First-principles data

[LAK] tetragonal MgAl2O4 (magnesium aluminate) [I41/amd], hydrogen atom occupying an oxygen lattice site, 1 in 16: total spin magnetic moment of the cell = 1 μB, maximum local spin moment = 0.107 μB
[vdW-DF-cx] triclinic Mo2Cu3O9 [P-1], hydrogen atom occupying an oxygen lattice site (site 3 of 9), 1 in 18 (remark: doubtful: the moment doesn't fit the electron count, so bands are partly filled on this k-mesh): total spin magnetic moment of the cell = 3.854 μB, maximum local spin moment = 0.459 μB
[LDA] TlGeVCl6 [P312], Cd substituting for Tl, 16.7% Cd: total spin magnetic moment of the cell = 13 μB, maximum local spin moment = 2.287 μB
[r²SCAN+rVV10] hexagonal gallium telluride [P63/mmc], iron atom occupying a tellurium lattice site, 1 in 16 (remark: doubtful: the moment doesn't fit the electron count, so bands are partly filled on this k-mesh): total spin magnetic moment of the cell = 3.626 μB, maximum local spin moment = 3.332 μB